HSE06 hybrid DFT gives MgMo2O4 (space group Fd-3m) a highest Γ-point phonon frequency without LO–TO splitting (HSE06) of 643 cm-1, an integrated molar absorption coefficient of the strongest IR line at the HSE06 level of 2950 km/mol per formula unit, a summed intensity of all IR-active modes per unit volume with the HSE06 hybrid functional of 52.51 km/mol per Å³, a HSE06 IR intensity ratio I_max/ΣI of 69 % and a strongest IR-active phonon frequency from the HSE06 hybrid functional of 439 cm-1.